1. transition state for the insertion reaction TiCl4 + SiCl2 → Ti(SiCl3)Cl3 in the gas phase, singlet pathway: ωB97X-D3(BJ) magnitude of the imaginary frequency 25 cm-1, total Hirshfeld charge on the first reactant's atoms 0.07 e